Formula & Case & Theory & Remark & Result \\
\hline
a-SiO2 & reaction Si-O + HBr → Si-Br + H-O of one molecule with one Si-O bond, initial state with the molecule next to one representative site: d(Si–O) = 1.6 Å, ∠Si–O–Si = 165°, attacked Si neighbors 4 O, leaving O neighbors 2 Si & r²SCAN+rVV10 & a learned potential made the glass & Bader charge of the attacked Si 3.26 e; Bader charge of the leaving O -1.65 e; Bader charge of the molecule's Br -0.18 e; Bader charge of the transferred H 0.19 e \\
a-SiOₓ (x = 1.75, Si40O70 model) & reaction Si-Si + HF → Si-F + H-Si of one molecule with one Si-Si bond, at one 2.35 Å bond picked for a low product, with the attacked Si bonded to 3 O and 1 Si, and the leaving Si to 3 O and 1 Si at angles of 106°, 111° and 113° to the bond, in the product & r²SCAN+rVV10 & the glass is a bond-switching model & Bader charge of the attacked Si 3.28 e; Bader charge of the leaving Si 3.12 e; Bader charge of the molecule's F -0.86 e; Bader charge of the transferred H -0.67 e \\
OH-containing amorphous SiO2 (OH/Si molar ratio 1/6, cell composition Si36O75H6) & reaction Si-O + H2O → Si-OH + H-O of one molecule with one Si-O bond, initial state with the molecule next to one 1.64 Å bond chosen for a low-lying TS, where the attacked Si has 4 O neighbors and the leaving O has 2 Si, at 120° to that bond & r²SCAN+rVV10 & the glass is a bond-switching model & Bader charge of the attacked Si 3.26 e; Bader charge of the leaving O -1.63 e; Bader charge of the molecule's O -1.27 e; Bader charge of the transferred H 0.63 e \\
porous organosilicate glass (SiCOH) with two methyl groups to three Si (modelled as Si27C18O45H54) & reaction Si-CH3 + H2O → Si-OH + CH4 of one molecule with one Si-CH3 bond, at one 1.84 Å bond picked for a low product, with the attacked Si bonded to 3 O and 1 C, and the leaving C to 3 H and 1 Si at angles of 110°, 111° and 111° to the bond, in the product & r²SCAN+rVV10 & the glass is a bond-switching model & Bader charge of the attacked Si 3.26 e; Bader charge of the molecule's O -1.47 e \\
amorphous Si3N4 & reaction Si-N + H2 → Si-H + H-N of one molecule with one Si-N bond, at one 1.66 Å bond picked for a low transition state and for a low product, with the attacked Si bonded to 4 N, and the leaving N to 2 Si at an angle of 113° to the bond, in the product & r²SCAN+rVV10 & a learned potential made the glass; the attacked bond doesn't fully break & Bader charge of the attacked Si 3.02 e; Bader charge of the leaving N -1.94 e; Bader charge of the molecule's attacking H -0.68 e; Bader charge of the transferred H 0.43 e \\
Si30C10O55H30 model of organosilicate glass (SiCOH) with a methyl-to-silicon ratio of 1:3 & reaction Si-O + HF → Si-F + H-O of one molecule with one Si-O bond, in the product structure for one 1.63 Å bond of the attacked SiO4 unit, selected for low transition-state energy, the leaving O bridging 2 Si at an angle of 127° & r²SCAN+rVV10 & the glass is a bond-switching model & Bader charge of the attacked Si 3.28 e; Bader charge of the leaving O -1.49 e; Bader charge of the molecule's F -0.85 e; Bader charge of the transferred H 0.68 e \\
amorphous SiC:H with a hydrogen content of 42 at.% (simulation cell Si40C44H60) & reaction Si-Si + NH3 → Si-NH2 + H-Si of one molecule with one Si-Si bond, at one 2.39 Å bond picked for a low product, with the attacked Si bonded to 1 H, 2 C and 1 Si, and the leaving Si to 2 C and 2 Si at angles of 95°, 115° and 130° to the bond, at the transition state & r²SCAN+rVV10 & the glass is a bond-switching model; other bonds change too & Bader charge of the attacked Si 2.67 e; Bader charge of the leaving Si 1.43 e; Bader charge of the molecule's N -1.38 e; Bader charge of the transferred H -0.19 e \\
a-SiCN:H with 21 at.% H (modeled as Si46N32C26H28) & reaction Si-C + HF → Si-F + H-C of one molecule with one Si-C bond, at one 1.91 Å bond picked as typical, with the attacked Si bonded to 2 N and 2 C, and the leaving C to 4 Si at angles of 98°, 118° and 137° to the bond, with the molecule beside it, before it reacts & r²SCAN+rVV10 & the glass is a bond-switching model & Bader charge of the attacked Si 2.80 e; Bader charge of the leaving C -2.68 e; Bader charge of the molecule's F -0.79 e; Bader charge of the transferred H 0.69 e \\